crystal	space group	theory	result	experiment
MnSb2O6	P-31m	r2SCAN+U	D_calc 5.96 g/cc	-
AgScTiS4	Imma	r2SCAN+rVV10	D_calc 3.83 g/cc; E_coh per atom 4.99 eV per atom; D(EF) 0.006 per eV per atom	-
Ca3In2O6	C2/m	DFT (r2SCAN)	D_calc 4.87 g/cc; E_coh per atom 5.07 eV per atom	-
Pb8O5(AsO4)2	C2/m	DFT (r2SCAN)	D_calc 8.04 g/cc; energy relative to competing phases -19 meV/atom; E_coh per atom 4.22 eV per atom	-
Ac2AsO2	Cmce	DFT (PBEsol)	D_calc 7.79 g/cc	-
Pb2OF2	P42/nmc	DFT (r2SCAN)	D_calc 8.08 g/cc; energy relative to competing phases -12 meV/atom; E_coh per atom 4.09 eV per atom	density 8.16 g/cm³ (single crystal, measured density)
BaGaPbH	P3m1	r2SCAN+rVV10	D_calc 7.00 g/cc; energy relative to competing phases 24 meV/atom; E_coh per atom 3.25 eV per atom; D(EF) 0.00 per eV per atom	-
TlBiOF2	P4/nmm	vdW-DF-cx	D_calc 8.64 g/cc; energy relative to competing phases 26 meV/atom	-
AcPtInSn2	P4/nmm	DFT (r2SCAN)	D_calc 9.63 g/cc; energy relative to competing phases 127 meV/atom; E_coh per atom 4.26 eV per atom; D(EF) 0.40 per eV per atom	-
Yb2Pd2Cd	P4/mbm	r2SCAN+rVV10	D_calc 10.46 g/cc; energy relative to competing phases 3 meV/atom; E_coh per atom 3.69 eV per atom; D(EF) 1.65 per eV per atom	-
LaIrSi	I41md	DFT (r2SCAN)	D_calc 9.13 g/cc; energy relative to competing phases 72 meV/atom; E_coh per atom 6.26 eV per atom; D(EF) 0.43 per eV per atom	-
Na3AlBr6	R3	r2SCAN+rVV10	D_calc 3.55 g/cc; E_coh per atom 3.14 eV per atom	-
Sc3ZnO	Pm-3m	DFT (r2SCAN)	D_calc 4.37 g/cc; E_coh per atom 4.80 eV per atom; D(EF) 0.423 per eV per atom	-
LuIr4B4	I41/acd	DFT (r2SCAN)	D_calc 15.49 g/cc; energy relative to competing phases 65 meV/atom; E_coh per atom 6.91 eV per atom; D(EF) 0.36 per eV per atom	-
K2BaTe2	C2/m	r2SCAN+rVV10	D_calc 3.45 g/cc; energy relative to competing phases 66 meV/atom; E_coh per atom 3.32 eV per atom	-
BeAl4B2O10	P-1	DFT (r2SCAN)	D_calc 3.75 g/cc; energy relative to competing phases 71 meV/atom; E_coh per atom 6.47 eV per atom	-